Calculated properties

[DFT (r2SCAN)] one additional O atom incorporated in an amorphous Ti42Si8N50 matrix, mean over cells, at the most stable site (remark: a most stable site has a host atom moved to another place, and a lower one may have been missed; a learned potential made the glass): coordination of O = 2.7